| Formula | Case | Theory | Remark | Result |
|---|---|---|---|---|
| centrosymmetric orthorhombic Hf0.5Zr0.5O2 (Pbcn) | lattice-matched to the polar phase's (001) plane under 0% biaxial strain, own minimum-energy orientation, cation disorder from a single Hf16Zr16O64 SQS | r²SCAN | not checked against measurements | shortest pseudocubic lattice parameter 5.051 Å; intermediate-length cell edge in the pseudocubic setting 5.267 Å; longest pseudocubic lattice parameter 5.642 Å |
| atomic H adsorbed on Al-terminated θ-CuAl2(001) | - | r2SCAN+rVV10//rev-vdW-DF2 | the same calculation in rev-vdW-DF2 missed its lab check | reaction energy of formation from gaseous H2 -0.07 eV |